Task: estimate the r2SCAN result for Al2Mn3Sn in P-3m1.
Answer: DOS within ~0.2 eV of EF 0.579 states/eV per atom, spin polarization near EF -58.23 % and maximum atom-resolved spin moment 3.391 μB

Task: estimate the AM05 result for Ni2B (dinickel boride) in I4/mcm (P = 3 GPa).
Answer: DOS within ~0.2 eV of EF 0.604 states/eV per atom

In the lab, unstrained FePt3 (Cu3Au type, Pm-3m) shows an ordered moment of 3.3 μB (for Fe, 0 K, saturation moment).
Q: What does r2SCAN+rVV10 give for L12 FePt3 ((001) biaxial strain, ε = -0.8%) (remark: not the ground state)?
A: The DOS within ~0.2 eV of EF is 0.748 states/eV per atom, the average Fermi velocity is 4.211 10⁵ m/s, the spin polarization near EF is -26.11 % and the maximum atom-resolved spin moment is 3.506 μB.

Q: What does r2SCAN give for AsC2SiTa4 in P-6m2?
A: The DOS within ~0.2 eV of EF is 0.234 states/eV per atom.

Q: What does r2SCAN+D4+SOC give for In2S (diindium sulfide) in Cmcm ((001) biaxial strain, ε = -1.5%)?
A: The DOS within ~0.2 eV of EF is 0.199 states/eV per atom and the avg. in-plane stress (+ = tension) is -2.251 GPa.

Task: estimate the LDA result for C5CrSi2W2 in P3m1 (cell parameters taken from W2HfSi2C5).
Answer: DOS within ~0.2 eV of EF 0.440 states/eV per atom, spin polarization near EF -9.13 % and maximum atom-resolved spin moment 1.605 μB

Q: What does HSE06 give for Ag2In2LaMg in P-3m1?
A: The DOS within ~0.2 eV of EF is 0.530 states/eV per atom, the VRH shear modulus G is 23.13 GPa, the Hill-averaged Young's modulus is 61.49 GPa, the c11 is 105.6 GPa, the c12 is 44.50 GPa and the c13 is 47.53 GPa.

Task: estimate the mBEEF result for MoRuIrO6 in P3m1 (+1% biaxial strain in the (0001) plane).
Answer: DOS within ~0.2 eV of EF 0.241 states/eV per atom, spin polarization near EF 8.10 %, maximum atom-resolved spin moment 1.791 μB, E(ε) − E(0) 2.911 meV per atom and avg. in-plane stress (+ = tension) 5.287 GPa

Q: What does PBEsol+SOC give for VPbO2 in R-3m (+1% uniaxial strain along [11-20])?
A: The DOS within ~0.2 eV of EF is 0.877 states/eV per atom, the maximum atom-resolved spin moment is 1.662 μB and the maximum absolute local orbital moment is 0.046 μB.

Task: estimate the r2SCAN result for AsB3N2 in P3m1 (P = 6 GPa).
Answer: DOS within ~0.2 eV of EF 0.075 states/eV per atom, unscreened plasma energy averaged over polarisation directions 3.244 eV, ωp (basal plane) 3.542 eV, Drude plasma energy ħω_p along the c axis 2.547 eV, bulk resistivity × MFP, directional mean 31.48 10⁻¹⁶ Ω m² and bulk resistivity × MFP, basal plane 27.20 10⁻¹⁶ Ω m²

Q: What does PBEsol give for CdCu4O5 in I-4m2?
A: The DOS within ~0.2 eV of EF is 0.994 states/eV per atom.

Q: What does PBEsol give for CaCuLaNi in Amm2?
A: The DOS within ~0.2 eV of EF is 0.738 states/eV per atom, the VRH shear modulus G is 20.22 GPa, the Hill-averaged Young's modulus is 53.53 GPa, the unscreened plasma energy averaged over polarisation directions is 3.621 eV, the bulk resistivity × MFP, directional mean is 15.15 10⁻¹⁶ Ω m² and the Hill-averaged Poisson ratio is 0.324.

Q: What does optB86b-vdW give for SSiTe in R-3m?
A: The DOS within ~0.2 eV of EF is 0.374 states/eV per atom.

Task: estimate the TPSS result for Ba2LiPd in R3m (cell parameters taken from Ba2NiLi).
Answer: DOS within ~0.2 eV of EF 0.969 states/eV per atom and average Fermi velocity 2.726 10⁵ m/s

Task: estimate the HISS result for AgSe2Tl in R-3m.
Answer: DOS within ~0.2 eV of EF 0.292 states/eV per atom and average Fermi velocity 4.444 10⁵ m/s

Task: estimate the r2SCAN result for PtZn3 in Pmm2.
Answer: DOS within ~0.2 eV of EF 0.297 states/eV per atom, average Fermi velocity 9.197 10⁵ m/s, unscreened plasma energy averaged over polarisation directions 7.369 eV and bulk resistivity × MFP, directional mean 9.622 10⁻¹⁶ Ω m²

Task: estimate the HISS result for Ba4C3F in Pm-3m.
Answer: DOS within ~0.2 eV of EF 1.121 states/eV per atom

Task: estimate the r2SCAN result for CrIrRu5Ti in Amm2 (P = 4 GPa).
Answer: DOS within ~0.2 eV of EF 0.968 states/eV per atom

Q: What does LDA give for CuNiSb in F-43m?
A: The DOS within ~0.2 eV of EF is 0.463 states/eV per atom and the average Fermi velocity is 8.524 10⁵ m/s.

Q: What does r2SCAN+rVV10 give for PtRh in P-6m2?
A: The DOS within ~0.2 eV of EF is 2.023 states/eV per atom and the average Fermi velocity is 3.073 10⁵ m/s.

Q: What does rev-vdW-DF2 give for AuC2Ca in Amm2 (cell parameters taken from CaNiC2)?
A: The DOS within ~0.2 eV of EF is 0.190 states/eV per atom and the average Fermi velocity is 5.688 10⁵ m/s.

Task: estimate the HSE06 result for C4HfNbSi2 in P3m1 (-2.25% biaxial strain parallel to (0001), zero out-of-plane strain).
Answer: DOS within ~0.2 eV of EF 0.347 states/eV per atom, E(ε) − E(0) 18.23 meV per atom and avg. in-plane stress (+ = tension) -10.88 GPa

Task: estimate the r2SCAN result for ScZrP2 in R-3m.
Answer: DOS within ~0.2 eV of EF 0.369 states/eV per atom, average Fermi velocity 6.529 10⁵ m/s, unscreened plasma energy averaged over polarisation directions 5.309 eV, ωp (basal plane) 5.416 eV, Drude plasma energy ħω_p along the c axis 5.089 eV and bulk resistivity × MFP, directional mean 13.09 10⁻¹⁶ Ω m²

Task: estimate the PBEsol result for CoV in Pm-3m (cell parameters taken from VRu).
Answer: DOS within ~0.2 eV of EF 1.026 states/eV per atom, average Fermi velocity 2.436 10⁵ m/s, spin polarization near EF 72.88 % and maximum atom-resolved spin moment 1.299 μB

Q: What does PBEsol give for InNTi2 in R3m?
A: The DOS within ~0.2 eV of EF is 0.582 states/eV per atom, the average Fermi velocity is 2.590 10⁵ m/s, the unscreened plasma energy averaged over polarisation directions is 3.248 eV, the ωp (basal plane) is 3.596 eV, the Drude plasma energy ħω_p along the c axis is 2.407 eV and the bulk resistivity × MFP, directional mean is 16.62 10⁻¹⁶ Ω m².

Q: What does OFR2 give for Co2NbZr2 in Immm (+3.6% biaxial strain parallel to (001), zero out-of-plane strain)?
A: The DOS within ~0.2 eV of EF is 0.944 states/eV per atom.

Q: What does BLYP give for TiMo5 in P4/mmm (remark: doubtful: the average over energy may be far from the value at the Fermi level itself, and can even change the other way)?
A: The DOS within ~0.2 eV of EF is 0.615 states/eV per atom.

Task: estimate the PBEsol result for Ba2NiAgAs2 in P-6m2.
Answer: DOS within ~0.2 eV of EF 0.629 states/eV per atom, VRH shear modulus G 29.90 GPa, Hill-averaged Young's modulus 76.95 GPa, c11 111.5 GPa, c12 55.06 GPa and c13 33.12 GPa

Q: What does r2SCAN give for Mg3Pt2Au in P4/mmm (+1.5% biaxial strain in the (110) plane, other dimensions held)?
A: The DOS within ~0.2 eV of EF is 0.241 states/eV per atom, the E(ε) − E(0) is 5.608 meV per atom and the avg. in-plane stress (+ = tension) is 3.575 GPa.

Q: What does WC give for CaMgZn2Al2 in P-3m1?
A: The DOS within ~0.2 eV of EF is 0.391 states/eV per atom.

Task: estimate the PBEsol result for As4B3In in R3m (P = 10 GPa).
Answer: DOS within ~0.2 eV of EF 0.201 states/eV per atom

Q: What does TPSS give for C4SiTaV2 in P3m1 (P = 4.5 GPa)?
A: The DOS within ~0.2 eV of EF is 0.440 states/eV per atom.